Computed values

hydroxylated monoclinic HfO2(-111), with 2.3 terminal OH, 2.3 bridging OH and 2.3 H2O per nm², F atom (bonded to 2 Hf of the surface; accepting an H bond from O) of reacted hexafluorobutadiene (split into F (on Hf) and C4F5 (on O)), coverage 0.76 per nm² by PBEsol ΔSCF on r2SCAN+rVV10 geometries (remark: its lab check passed, but had no case like this; other products may be lower) → core-level F 1s binding energy (from the vacuum level of the adsorbate-free surface, calibrated to one measured line) 689.66 eV
Si(100)-(2×1), with one OH and one H on each dimer, and every OH on the same side of the row, F atom (bonded to Ta; F-Ta 1.90 Å; one of 4 alike) of intact adsorbed TaF5, coverage 0.85 per nm² by HSE06 ΔSCF on r2SCAN+rVV10 geometries (remark: its lab check passed, but had no case like this; the surface is metastable, as it has a lower form) → core-level F 1s binding energy (from the vacuum level of the adsorbate-free surface, calibrated to one measured line) 689.86 eV